DFT results

alpha-lithium aluminate (space group No. 166), under 6 GPa pressure | PBE+D3 | theoretical lowest direct band-gap energy E_dir: 6.854 eV
Sr2SbNbO6 (space group I4/m) | revTPSS | theoretical lowest direct band-gap energy E_dir: 0.937 eV
SrCa₂F₆ (space group No. 164), ε_biax = -1.2% in the (0001) plane | HSE06@PBE | theoretical lowest direct band-gap energy E_dir: 9.555 eV
zirconia (space group No. 137) | GW (G₀W₀@PBE) | theoretical lowest direct band-gap energy E_dir: 5.640 eV [measured: ZrO2 (tetragonal, P42/nmc): smallest direct gap = 5.87 eV (film, nanostructure, 5 nm layers in Al2O3 nanolaminate, Al2O3 absorption subtracted, optical transmission and reflection)]